With r²SCAN+rVV10, from the Fermi surface, we obtain for ZnGaAl₂ (space group P4/mmm, tetragonal) an average Drude plasma frequency of 11.87 eV.

Calculations on ordered NiGe₀.₂₅Si₁.₇₅ (space group P4̄3m, cubic) with r²SCAN, from the Fermi surface yield an average Drude plasma frequency of 4.75 eV.

With r²SCAN+rVV10, from the Fermi surface, we obtain for Cs₂Au₃ (space group Immm, orthorhombic) an average Drude plasma frequency of 3.72 eV.

Calculations on YTe₂S (space group Cmcm, orthorhombic) with r²SCAN+rVV10, from the Fermi surface yield an average Drude plasma frequency of 6.77 eV.